First-principles data

* pristine TiC(100), ordered monolayer of the carboxylic acid C7H6O2 (R-COOH → RCOO* + ½ H2, R = phenyl), surface density 3.57 molecules per nm², 1 in each cell: optB88-vdW on rev-vdW-DF2 geometries (remark: not checked against measurements) reaction energy per molecule (from the uncoated surface and the gas, negative if favourable) -1.57 eV
* pristine NiAl(110), ordered monolayer of the sulfonic acid C18H38O3S (R-SO3H → RSO3* + ½ H2, R = octadecyl), surface density 4.33 molecules per nm², 1 in each cell: rev-vdW-DF2 (remark: not checked against measurements) reaction energy per molecule (from the uncoated surface and the gas, negative if favourable) -3.28 eV, reaction energy per area (from the uncoated surface and the gas, negative if favourable) -14.2 eV/nm², work function of the uncoated surface 4.96 eV
* bare tetragonal SrTiO3(001), TiO2-ended, ordered monolayer of the carboxylic acid C11H5F17O2 (R-COOH → RCOO* + H*, R = 1H,1H,2H,2H-perfluorodecyl, H* on a surface anion), surface density 2.2 molecules per nm², 2 in each cell: r2SCAN+rVV10 on rev-vdW-DF2 geometries (remark: not checked against measurements) reaction energy per molecule (from the uncoated surface and the gas, negative if favourable) -3.12 eV
* clean Al(111) single-crystal surface, ordered monolayer of the thiol C6H5F9S (R-SH → RS* + ½ H2, R = 1H,1H,2H,2H-perfluorohexyl), surface density 2.42 molecules per nm², 1 in each cell: r2SCAN+rVV10 on rev-vdW-DF2 geometries (remark: not checked against measurements; a thicker slab binds a little more weakly) reaction energy per molecule (from the uncoated surface and the gas, negative if favourable) -1.54 eV
* clean Ta(110) single-crystal surface, ordered monolayer of the carboxylic acid C7HF5O2 (R-COOH → RCOO* + ½ H2, R = pentafluorophenyl), surface density 4.35 molecules per nm², 2 in each cell: r2SCAN+rVV10 on rev-vdW-DF2 geometries (remark: not checked against measurements; a carboxylate has bent over, and binds through its carbon too) reaction energy per molecule (from the uncoated surface and the gas, negative if favourable) -4.22 eV
* clean Cu(110) single-crystal surface, ordered monolayer of the phosphonic acid C8H19O3P (R-PO(OH)2 → RPO3H* + ½ H2, R = octyl), surface density 3.19 molecules per nm², 2 in each cell: optB88-vdW on rev-vdW-DF2 geometries (remark: not checked against measurements; a thicker slab binds a little more weakly) reaction energy per molecule (from the uncoated surface and the gas, negative if favourable) -2.68 eV
* uncovered β-Ga₂O₃ (010) surface, ordered monolayer of the thiol C18H38S (R-SH → RS* + H*, R = octadecyl, H* on a surface anion), surface density 1.46 molecules per nm², 1 in each cell: BEEF-vdW on rev-vdW-DF2 geometries (remark: not checked against measurements; the uncoated surface has a lower, rebuilt form; includes a rearrangement of the surface) reaction energy per molecule (from the uncoated surface and the gas, negative if favourable) -3.81 eV
* clean Au(111) single-crystal surface, ordered monolayer of the alkyne C14H26 (R-C≡CH → RCC* + ½ H2, R = dodecyl), surface density 5.49 molecules per nm², 2 in each cell: BEEF-vdW on rev-vdW-DF2 geometries (remark: not checked against measurements; without the herringbone reconstruction) reaction energy per molecule (from the uncoated surface and the gas, negative if favourable) -0.07 eV, work function of the uncoated surface 5.37 eV
* pristine RuAl(110), ordered monolayer of the alcohol C10H5F17O (R-OH → RO* + ½ H2, R = 1H,1H,2H,2H-perfluorodecyl), surface density 3.19 molecules per nm², 2 in each cell: BEEF-vdW on rev-vdW-DF2 geometries (remark: not checked against measurements; r2SCAN+rVV10's magnetism here may be an artefact) reaction energy per molecule (from the uncoated surface and the gas, negative if favourable) -1.63 eV, work function of the uncoated surface 4.91 eV
* pristine GaN(101̄0), ordered monolayer of the carboxylic acid C12H22O2 (R-COOH → RCOO* + H*, R = undec-10-enyl, H* on a surface anion), surface density 4.06 molecules per nm², 2 in each cell: BEEF-vdW on rev-vdW-DF2 geometries (remark: not checked against measurements) reaction energy per molecule (from the uncoated surface and the gas, negative if favourable) -3.55 eV
* clean Ru(0001) single-crystal surface, ordered monolayer of the sulfonic acid C10H5F17O3S (R-SO3H → RSO3* + ½ H2, R = 1H,1H,2H,2H-perfluorodecyl), surface density 2.65 molecules per nm², 1 in each cell: rev-vdW-DF2 (remark: not checked against measurements) reaction energy per molecule (from the uncoated surface and the gas, negative if favourable) -2.42 eV, reaction energy per area (from the uncoated surface and the gas, negative if favourable) -6.4 eV/nm², work function of the uncoated surface 5.35 eV
* clean Rh(111) single-crystal surface, ordered monolayer of the amine C4H11N (R-NH2 → RNH2*, R = butyl), surface density 4.6 molecules per nm², 2 in each cell: rev-vdW-DF2 (remark: not checked against measurements) reaction energy per molecule (from the uncoated surface and the gas, negative if favourable) -1.27 eV, reaction energy per area (from the uncoated surface and the gas, negative if favourable) -5.8 eV/nm², work function of the uncoated surface 5.46 eV
* WO₃(001) (monoclinic, clean surface), ordered monolayer of the phosphonic acid C6H2F5O3P (R-PO(OH)2 → RPO3H* + H*, R = pentafluorophenyl, H* on a surface anion), surface density 1.84 molecules per nm², 1 in each cell: BEEF-vdW on rev-vdW-DF2 geometries (remark: not checked against measurements; protons moved, so the layer isn't quite the equation's product) reaction energy per molecule (from the uncoated surface and the gas, negative if favourable) -1.66 eV
* clean Ni(111) single-crystal surface, ordered monolayer of the carboxylic acid C12H24O2 (R-COOH → RCOO* + ½ H2, R = undecyl), surface density 3.85 molecules per nm², 1 in each cell: BEEF-vdW on rev-vdW-DF2 geometries (remark: not checked against measurements) reaction energy per molecule (from the uncoated surface and the gas, negative if favourable) -1.36 eV, work function of the uncoated surface 5.28 eV
* bare α-Al2O3(1-102), ordered monolayer of the amine C10H6F17N (R-NH2 → RNH2*, R = 1H,1H,2H,2H-perfluorodecyl), 2.74 molecules per nm², 2 per cell: r2SCAN+rVV10 on rev-vdW-DF2 geometries (remark: not checked against measurements) reaction energy per molecule (from the uncoated surface and the gas, negative if favourable) -2.70 eV